| Compound | Case | Functional | Remark | ⁶⁷Zn quadrupole coupling C_Q (eQV_zz/h) [MHz] |
|---|---|---|---|---|
| InGaZnO4 (amorphous, low density, 5.24 g/cm³) | Zn atom (bonded to 3 O and 1 H; to 4 O without the defect; 1.98 Å from the defect) at an O vacancy holding one H (charge +1; as H on metal; the missing O was bonded to 2 Ga and 1 Zn; nearest metals Ga at 1.8 Å, Zn at 2.0 Å, Ga at 2.7 Å, Zn at 3.1 Å and Zn at 3.6 Å) | HSE06 on r²SCAN geometries | such values missed their lab check; a learned potential made the glass | 36.9 |